Simulation summary

We ran rev-vdW-DF2 on acetylacetonate adsorbed on Mo(321) (1.11 nm² cell, acac: acetylacetonate) (remark: not checked against measurements; at best metastable in rev-vdW-DF2; a forced packing, past saturation) and found that its average formation energy per adsorbate at a coverage of 5.4 nm⁻², relative to gas-phase CH4, H2O and H2 is 4.16 eV.

We ran optB88-vdW//rev-vdW-DF2 on I adlayer on the Si-terminated TaSi2(10-12) surface (surface cell area 1.53 nm²) (remark: not checked against measurements; the surface itself rearranges) and found that its mean formation energy per adsorbate at 7.9 per nm², against I2(g) is -1.23 eV.

We ran optB88-vdW//rev-vdW-DF2 on O-covered Co(0001) surface (atomic O adlayer) (surface cell area 0.85 nm²) (remark: not checked against measurements) and found that its mean formation energy per adsorbate at 1.2 per nm², against O2(g) is -2.79 eV, its mean formation energy per adsorbate at 4.7 per nm², against O2(g) is -2.80 eV, its mean formation energy per adsorbate at 7.1 per nm², against O2(g) is -2.59 eV, its mean formation energy per adsorbate at 9.4 per nm², against O2(g) is -2.44 eV, its mean formation energy per adsorbate at 11.8 per nm², against O2(g) is -2.30 eV and its mean formation energy per adsorbate at 14.1 per nm², against O2(g) is -2.14 eV.

When C adatoms on the mixed Ru–Si-terminated (110) surface of CsCl-type RuSi (surface cell area 0.97 nm²) is calculated with optB88-vdW//rev-vdW-DF2 (remark: not checked against measurements), the average formation energy per adsorbed species at 1.0 per square nanometre, relative to CH4 and H2 in the gas phase is 2.19 eV and the average formation energy per adsorbed species at 4.1 per square nanometre, relative to CH4 and H2 in the gas phase is 2.47 eV.

We ran rev-vdW-DF2 on C2H5* on Al/Rh-terminated RhAl(110) (surface cell area 1.01 nm²) (remark: not checked against measurements) and found that its average formation energy per adsorbed species at 7.9 per square nanometre, relative to CH4 and H2 in the gas phase is 1.71 eV and its average formation energy per adsorbed species at 8.9 per square nanometre, relative to CH4 and H2 in the gas phase is 1.95 eV.

When an adlayer of CH on Si-terminated ZrSi2(021) (axes c < a < b) (0.92 nm² cell) is calculated with rev-vdW-DF2 (remark: not checked against measurements; the surface itself rearranges), the average formation energy per adsorbed species at 8.7 per square nanometre, relative to CH4 and H2 in the gas phase is 1.43 eV and the average formation energy per adsorbed species at 10.9 per square nanometre, relative to CH4 and H2 in the gas phase is 1.58 eV.

When an adlayer of dmap on Si-terminated NiSi2(111) (1.15 nm² cell, dmap: 1-dimethylamino-2-propoxide) is calculated with rev-vdW-DF2 (remark: not checked against measurements; the surface itself rearranges; a forced packing, past saturation), the adlayer formation energy per adsorbate at 6.1 nm⁻², from CH4(g), H2O(g), NH3(g) and H2(g) is 4.94 eV.

We ran r2SCAN+rVV10//rev-vdW-DF2 on an adlayer of HCOO on Ir(211) (1.09 nm² cell) and found that its average formation energy per adsorbate at a coverage of 0.9 nm⁻², relative to gas-phase H2O, CH4 and H2 is 0.46 eV, its average formation energy per adsorbate at a coverage of 2.7 nm⁻², relative to gas-phase H2O, CH4 and H2 is 0.47 eV, its average formation energy per adsorbate at a coverage of 3.7 nm⁻², relative to gas-phase H2O, CH4 and H2 is 0.65 eV, its average formation energy per adsorbate at a coverage of 4.6 nm⁻², relative to gas-phase H2O, CH4 and H2 is 0.75 eV, its average formation energy per adsorbate at a coverage of 5.5 nm⁻², relative to gas-phase H2O, CH4 and H2 is 0.81 eV and its average formation energy per adsorbate at a coverage of 7.3 nm⁻², relative to gas-phase H2O, CH4 and H2 is 1.19 eV.

When B-covered Ni(111) surface (atomic B adlayer) (surface cell area 0.85 nm²) is calculated with RPBE//rev-vdW-DF2 (remark: not checked against measurements; the surface itself rearranges; may be far too high, as forms that rebuild the surface were set aside; the thin slab's top layer has slid), the average formation energy per adsorbed species at 15.3 per square nanometre, relative to BH3 and H2 in the gas phase is -0.98 eV.

When the tungsten (110) surface with adsorbed SiCl (surface cell area 1.14 nm²) is calculated with optB88-vdW//rev-vdW-DF2 (remark: a forced packing, past saturation), the average formation energy per adsorbate at a coverage of 12.3 nm⁻², relative to gas-phase SiH4, HCl and H2 is -1.42 eV and the average formation energy per adsorbate at a coverage of 14.1 nm⁻², relative to gas-phase SiH4, HCl and H2 is -0.62 eV.

When the rhodium (111) surface with adsorbed CN (surface cell area 1.01 nm²) is calculated with optB88-vdW//rev-vdW-DF2, the average formation energy per adsorbate at a coverage of 9.9 nm⁻², relative to gas-phase CH4, NH3 and H2 is 2.78 eV, the average formation energy per adsorbate at a coverage of 10.9 nm⁻², relative to gas-phase CH4, NH3 and H2 is 2.91 eV, the average formation energy per adsorbate at a coverage of 12.9 nm⁻², relative to gas-phase CH4, NH3 and H2 is 3.17 eV and the average formation energy per adsorbate at a coverage of 15.9 nm⁻², relative to gas-phase CH4, NH3 and H2 is 3.63 eV.

We ran rev-vdW-DF2 on (CH3)3CN-covered Si-terminated Mo5Si3(110) (surface cell area 1.68 nm²) (remark: not checked against measurements; the surface itself rearranges; a forced packing, past saturation) and found that its average formation energy per adsorbate at a coverage of 4.8 nm⁻², relative to gas-phase CH4, NH3 and H2 is 2.71 eV.

When a layer of adsorbed CH3O on Si-terminated C49 TiSi2(021) (lattice parameters a < c < b) (surface cell area 1.36 nm²) is calculated with optB88-vdW//rev-vdW-DF2 (remark: not checked against measurements; the surface itself rearranges; at best metastable in rev-vdW-DF2; may be far too high, as forms that rebuild the surface were set aside), the average formation energy per adsorbate at a coverage of 11.1 nm⁻², relative to gas-phase CH4, H2O and H2 is 0.19 eV and the average formation energy per adsorbate at a coverage of 13.3 nm⁻², relative to gas-phase CH4, H2O and H2 is 0.64 eV.

When atomic O overlayer on the Co-Si co-terminated (110) face of CoSi2 (surface cell area 1.21 nm²) is calculated with rev-vdW-DF2 (remark: not checked against measurements; the surface itself rearranges; at best metastable in rev-vdW-DF2; lies above a mixture of thinner and denser layers in rev-vdW-DF2; the program warned about an electronic state; may be far too high, as forms that rebuild the surface were set aside), the mean formation energy per adsorbate at 18.1 per nm², against O2(g) is -3.24 eV.

We ran optB88-vdW//rev-vdW-DF2 on NH2* on Al/Co-terminated CoAl(110) (surface cell area 0.91 nm²) (remark: not checked against measurements; the program warned about an electronic state) and found that its average formation energy per adsorbed species at 6.6 per square nanometre, relative to NH3 and H2 in the gas phase is -0.58 eV.

We ran rev-vdW-DF2 on OH* on Al/Ir-terminated IrAl(110) (surface cell area 1.02 nm²) (remark: not checked against measurements; the surface itself rearranges; lies above a mixture of thinner and denser layers in rev-vdW-DF2) and found that its average formation energy per adsorbed species at 9.8 per square nanometre, relative to H2O and H2 in the gas phase is -0.63 eV.

When an adlayer of atomic F on Si/Ti-terminated Ti5Si3(0001) (1.44 nm² cell) is calculated with RPBE//rev-vdW-DF2 (remark: not checked against measurements; the surface itself rearranges; at best metastable in rev-vdW-DF2; its magnetic state may differ from rev-vdW-DF2's; the program warned about an electronic state; may be far too high, as forms that rebuild the surface were set aside), the mean formation energy per adsorbate at 18.1 per nm², against F2(g) is -3.26 eV.

We ran r2SCAN+rVV10//rev-vdW-DF2 on I adlayer on the Si-terminated Mo3Si(110) surface (surface cell area 1.35 nm²) (remark: not checked against measurements; lies above a mixture of thinner and denser layers in rev-vdW-DF2) and found that its mean formation energy per adsorbate at 2.2 per nm², against I2(g) is -1.53 eV, its mean formation energy per adsorbate at 3.0 per nm², against I2(g) is -1.54 eV and its mean formation energy per adsorbate at 3.7 per nm², against I2(g) is -1.57 eV.

We ran optB88-vdW//rev-vdW-DF2 on F/NiSi(010) (atomic adlayer, Ni/Si-terminated surface, b < a < c) (surface cell area 1.16 nm²) (remark: not checked against measurements) and found that its mean formation energy per adsorbate at 0.9 per nm², against F2(g) is -4.33 eV, its mean formation energy per adsorbate at 3.5 per nm², against F2(g) is -4.32 eV and its mean formation energy per adsorbate at 6.9 per nm², against F2(g) is -4.29 eV.

We ran rev-vdW-DF2 on CN-covered Si-terminated IrSi(011) (cell axes b < a < c) (surface cell area 1.57 nm²) (remark: not checked against measurements; the surface itself rearranges) and found that its average formation energy per adsorbate at a coverage of 7.6 nm⁻², relative to gas-phase CH4, NH3 and H2 is 2.49 eV, its average formation energy per adsorbate at a coverage of 8.3 nm⁻², relative to gas-phase CH4, NH3 and H2 is 2.57 eV and its average formation energy per adsorbate at a coverage of 11.4 nm⁻², relative to gas-phase CH4, NH3 and H2 is 2.99 eV.

When an adlayer of ScCp on Sc/Si-terminated ScSi(010) (axes c < a < b) (surface cell area 1.6 nm²) is calculated with r2SCAN+rVV10//rev-vdW-DF2 (remark: not checked against measurements; the program warned about an electronic state; may be too high, as it was run without spin), the average formation energy per adsorbate at a coverage of 5.0 nm⁻², relative to bulk Sc and gas-phase CH4 and H2 is 4.79 eV.

When a layer of Mo adatoms on the Si-terminated (10-11) surface of hexagonal MoSi2 (surface cell area 1.07 nm²) is calculated with rev-vdW-DF2 (remark: not checked against measurements; the surface itself rearranges; at best metastable in rev-vdW-DF2; lies above a mixture of thinner and denser layers in rev-vdW-DF2; may be far too high, as forms that rebuild the surface were set aside), the average formation energy per adsorbed species at 11.2 per square nanometre, referred to solid molybdenum is 0.76 eV and the average formation energy per adsorbed species at 13.1 per square nanometre, referred to solid molybdenum is 0.73 eV.

When O-adsorbed δ-Ni2Si(100) (Ni termination, axis order b < a < c) (surface cell area 1.05 nm²) is calculated with rev-vdW-DF2 (remark: not checked against measurements), the mean formation energy per adsorbate at 1.0 per nm², against O2(g) is -2.69 eV, the mean formation energy per adsorbate at 3.8 per nm², against O2(g) is -2.67 eV and the mean formation energy per adsorbate at 5.7 per nm², against O2(g) is -2.57 eV.

When an adlayer of Me-amd on Ru(10-11) (0.93 nm² cell, Me-amd: N,N'-dimethylacetamidinate) is calculated with RPBE//rev-vdW-DF2 (remark: not checked against measurements; a forced packing, past saturation), the average formation energy per adsorbate at a coverage of 4.3 nm⁻², relative to gas-phase CH4, NH3 and H2 is 6.54 eV.